Calculated properties

crystal	system	method	remark	result
the second intermediate in the aqueous cleavage of the Si-O bond of Si(OSiH3)(OH)2-OSiH3 (a cluster model of SiO2) by water (helped by F⁻)	3 further explicit waters, etchant at 1 mol/L, associative path; at this point: adduct	B3LYP-D4/C-PCM	-	Si-O distance (bond to the leaving group) 1.764 Å
the second intermediate in the aqueous cleavage of the Si-O bond of Si(OH)F2-OSiH3 (a cluster model of SiO2) by NH2OH (by its O)	3 further explicit waters, etchant at 1 mol/L, associative path; at this point: adduct	B3LYP-D4/C-PCM	-	Si-O distance (bond to the leaving group) 1.720 Å
first transition state in the aqueous cleavage of the Si-O bond of Si(OH)-O at a corner of the cage Si4O6, whose other corners bear H (a cluster model of SiO2) by water	3 further explicit waters, in pure water, associative path; at this point: Si-O forms	B3LYP-D4/C-PCM	-	Si-O distance (bond to the leaving group) 1.673 Å; magnitude of the imaginary frequency 111 cm-1; Si-O distance (forming bond) 2.321 Å; angle between the forming bond and the bond to the leaving group 83 degrees
transition state of the gas-phase ligand exchange Pt(acac)2 + SiH2Cl2 → Pt(acac)Cl + SiH2ClOC(CH3)(CHC(CH3)(O))	singlet path, step 1 of 2; acac: acetylacetonate	ωB97X-D3(BJ)	-	Si-O distance (bond that the reaction forms) 2.07 Å; Si-O Mayer bond order (bond that the reaction forms) 0.38
intermediate in the aqueous cleavage of the Si-O bond of Si(OH)-O at a bridgehead of the cage Si(OSiH2O)3SiH (a cluster model of SiO2) by HF with H3O⁺	3 further explicit waters, etchant at 1 mol/L, its parts already together, associative path; at this point: adduct	B3LYP-D4/C-PCM	-	Si-O distance (bond to the leaving group) 1.801 Å; Si-F distance (new bond) 1.705 Å; angle between the new bond and the bond to the leaving group 174 degrees
first transition state in the aqueous cleavage of the Si-O bond of SiF2-O in the ring SiF2O(SiH2O)2 (a cluster model of strained SiO2) by HF	3 further explicit waters, etchant at 1 mol/L, associative path; at this point: Si-F forms and 2 H transfers	B3LYP-D4/C-PCM	-	Si-O distance (bond to the leaving group) 1.634 Å; magnitude of the imaginary frequency 198 cm-1; Si-F distance (forming bond) 2.266 Å; angle between the forming bond and the bond to the leaving group 81 degrees
second transition state in the aqueous cleavage of the Si-O bond of Si(OSiH3)2(CH3)-OSiH3 (a cluster model of a low-k organosilicate) by HF with acetic acid	3 further explicit waters, etchant at 1 mol/L, its parts already together, associative path; at this point: H transfer	B3LYP-D4/C-PCM	-	Si-O distance (bond to the leaving group) 1.890 Å; magnitude of the imaginary frequency 537 cm-1
first intermediate in the aqueous cleavage of the Si-O bond of Si(CH3)(OH)2-OH (a cluster model of a low-k organosilicate) by HF2⁻	3 further explicit waters, etchant at 1 mol/L, associative path; at this point: adduct	B3LYP-D4/C-PCM	-	Si-O distance (bond to the leaving group) 1.791 Å; Si-F distance (new bond) 1.781 Å; angle between the new bond and the bond to the leaving group 176 degrees
second transition state in the aqueous cleavage of the Si-O bond of Si(OH)3-OAl(OH)3⁻ (a cluster model of a silicate of Al) by HF with H3O⁺	3 further explicit waters, etchant at 1 mol/L, its parts already together, associative path; at this point: 2 H transfers	B3LYP-D4/C-PCM	-	Si-O distance (bond to the leaving group) 1.630 Å; magnitude of the imaginary frequency 594 cm-1
first transition state in the aqueous cleavage of the Si-O bond of SiH2(OSiH3)-OSiH3 (a cluster model of hydrogen silsesquioxane) by HF with H3O⁺	3 further explicit waters, etchant at 1 mol/L, its parts already together, associative path; at this point: Si-F forms and 2 H transfers	B3LYP-D4/C-PCM	-	Si-O distance (bond to the leaving group) 1.738 Å; magnitude of the imaginary frequency 224 cm-1; Si-F distance (forming bond) 2.122 Å; angle between the forming bond and the bond to the leaving group 176 degrees
first transition state in the aqueous cleavage of the Si-O bond of Si(OH)3-OSiH3 (a cluster model of SiO2) by acid hydrolysis with H3O⁺	3 further explicit waters, etchant at 1 mol/L, associative path; at this point: Si-O forms and H transfer	B3LYP-D4/C-PCM	-	Si-O distance (bond to the leaving group) 1.799 Å; magnitude of the imaginary frequency 264 cm-1; Si-O distance (forming bond) 2.013 Å; angle between the forming bond and the bond to the leaving group 179 degrees
second intermediate in the aqueous cleavage of the Si-O bond of Si(OH)F2-OSiH3 (a cluster model of SiO2) by acid hydrolysis with H3O⁺	3 further explicit waters, etchant at 1 mol/L, associative path; at this point: adduct	B3LYP-D4/C-PCM	-	Si-O distance (bond to the leaving group) 1.867 Å
the first transition state in the aqueous cleavage of the Si-O bond of Si-OH at a corner of the cage Si4O6, whose other corners bear H (a cluster model of SiO2) by H3PO4	3 further explicit waters, etchant at 1 mol/L, associative path; at this point: Si-O forms	B3LYP-D4/C-PCM	-	Si-O distance (bond to the leaving group) 1.619 Å; magnitude of the imaginary frequency 95 cm-1; Si-O distance (forming bond) 2.347 Å; angle between the forming bond and the bond to the leaving group 78 degrees
second transition state in the aqueous cleavage of the Si-O bond of Si(OH)3-OHf(OH)3 (a cluster model of a silicate of Hf) by water	3 further explicit waters, in pure water, associative path; at this point: Si-O breaks	B3LYP-D4/C-PCM	-	Si-O distance (bond to the leaving group) 2.256 Å; magnitude of the imaginary frequency 175 cm-1
second transition state in the aqueous cleavage of the Si-O bond of Si(CH3)2(CH2OC(O)(C(CH3)(=CH2)))-OCH3 by OH⁻	3 further explicit waters, etchant at 1 mol/L, associative path; at this point: Si-O breaks	B3LYP-D4/C-PCM	-	Si-O distance (bond to the leaving group) 2.459 Å; magnitude of the imaginary frequency 79 cm-1
first intermediate in the aqueous cleavage of the Si-O bond of SiF3-OB(OH)3⁻ (a cluster model of borosilicate glass) by HF2⁻	3 further explicit waters, etchant at 1 mol/L, associative path; at this point: adduct	B3LYP-D4/C-PCM	continuum solvation is poor at so high a charge	Si-O distance (bond to the leaving group) 1.625 Å